Crystal; Method; Remark; Nearest-neighbour distance to Mo at the preferred adsorption site [Å]; Height above the topmost atom of the clean surface at the most stable adsorption site [Å]; Bader charge at the preferred adsorption site [e]; Magnitude of the Hirshfeld atomic spin population N↑ − N↓ of the adatom at the minimum-energy site [Bohr magnetons]
single W adatom on the Mo(110) surface whose outermost layer is one-quarter Sn; r²SCAN+rVV10; the added element's arrangement is assumed; 2.42; 1.24; -0.14; 0.00